[DFT-PBEsol] intermetallic V₁₀Mo(100) surface [C2/m], thickness t = 15.9 Å: density of states within about 0.2 eV of the Fermi level = 1.382 states/eV per atom
[DFT-PBEsol] hafnium tungsten carbide (HfW₃C₄) [C2/m], (010) slab, thickness t = 4.7 Å: density of states within about 0.2 eV of the Fermi level = 0.584 states/eV per atom
[DFT (LDA)] intermetallic Ti₃Co₂Cu [P-3m1]: density of states within about 0.2 eV of the Fermi level = 1.206 states/eV per atom, largest spin moment on one atom = 0.000 μB
[r2SCAN+SOC] Ru3PtGeSi3 [P4mm]: density of states within about 0.2 eV of the Fermi level = 0.374 states/eV per atom
[DFT-r2SCAN] intermetallic MgLa₂Ga₂, (100) film, thickness t ≈ 8 Å (ordered-cell indices), Sn substitution at the outermost Ga sites: density of states within about 0.2 eV of the Fermi level = 0.696 states/eV per atom
[DFT-PBEsol] gold indium tin antimonide (Au₄In₂SnSb) [I4/mmm], (100) slab, thickness t = 8.4 Å (remark: doubtful): density of states within about 0.2 eV of the Fermi level = 0.379 states/eV per atom
[DFT-r2SCAN] intermetallic Rh₃Pd(100) surface [I4/mmm], thickness t = 3.8 Å: density of states within about 0.2 eV of the Fermi level = 2.174 states/eV per atom
[DFT (LDA)] intermetallic BaZn₃Ga(100) surface [I4mm], thickness t = 4.5 Å: density of states within about 0.2 eV of the Fermi level = 0.669 states/eV per atom
[DFT-HSE06] intermetallic Hf₅RuRh₄(110) surface [P4/mmm], thickness t = 4.6 Å (remark: doubtful): density of states within about 0.2 eV of the Fermi level = 0.462 states/eV per atom
[mBEEF] niobium selenide (NbSe₄) [P4/mcc], (100) slab, thickness t = 11.8 Å: density of states within about 0.2 eV of the Fermi level = 0.397 states/eV per atom
[DFT-HSE06] intermetallic AgInSn₂ [P4/mmm]: density of states within about 0.2 eV of the Fermi level = 0.374 states/eV per atom, mean Fermi velocity = 10.87 10⁵ m/s
[r2SCAN+D3(BJ)-ATM] intermetallic TaAu₅(110) surface [C2/m], thickness t = 11.1 Å: density of states within about 0.2 eV of the Fermi level = 0.449 states/eV per atom
[DFT-PBEsol] intermetallic RhAg₂Zn₅(100) surface [I4/mmm], thickness t = 5.9 Å (remark: doubtful): density of states within about 0.2 eV of the Fermi level = 0.364 states/eV per atom
[DFT-r2SCAN] intermetallic CrCo₃(111) surface [Pm-3m], thickness t = 4.0 Å (remark: doubtful: the cells may be in different spin or electronic states, so their differences needn't come from the stated change): density of states within about 0.2 eV of the Fermi level = 0.988 states/eV per atom, spin polarisation near the Fermi level = -66.25 %, largest spin moment on one atom = 3.031 μB
[DFT-PBEsol] calcium lanthanum nitride (Ca₅LaN₄) [C2/m], (010) slab, thickness t = 5.4 Å: density of states within about 0.2 eV of the Fermi level = 0.287 states/eV per atom
[PBEsol+SOC] calcium iridate [R-3]: density of states within about 0.2 eV of the Fermi level = 0.737 states/eV per atom, largest spin moment on one atom = 0.272 μB, largest orbital moment on one atom, in size = 0.127 μB